First-principles data

| Formula | Space group | Theory | Energy of formation [eV/atom] |
|---|---|---|---|
| Li3F2 | P-3m1 | r²SCAN+rVV10 | -2.5 |